1. decomposition of surface-bound CCHCHCHCHC to surface-bound CCHCHCCHC and hydrogen adatom on Ru(10$\bar{1}$1): harmonic transition-state theory on r2SCAN+rVV10//rev-vdW-DF2 (remark: the same calculation in rev-vdW-DF2 missed its lab check on barriers) log10 of the forward rate constant in s⁻¹ (200 °C) 11.4, log10 of the forward rate constant in s⁻¹ (300 °C) 11.7, log10 of the forward rate constant in s⁻¹ (400 °C) 12.0, log10 of the backward rate constant in s⁻¹ (300 °C, per site at unit coverages) 6.2
2. monoclinic HfO2 (P21/c), Sn on Hf's site next to a vacancy of O, on the O site with 3 Hf neighbours at a mean 2.08 Å, net spin 0 μB at charge +2 and 1 μB at charge +1, in a metastable form at charge +1: DD-r2SCAN (remark: one charge is never the lowest (negative U); such values missed their lab check) relaxation energy (charge +2, from the geometry of charge +1) 1.69 eV, Huang Rhys factor (charge +2, from the geometry of charge +1) 53, effective phonon energy (charge +2, along the +2/+1 configuration coordinate) 28 meV, relaxation energy (charge +1, from the geometry of charge +2) 1.58 eV, Huang Rhys factor (charge +1, from the geometry of charge +2) 49, effective phonon energy (charge +1, along the +2/+1 configuration coordinate) 29 meV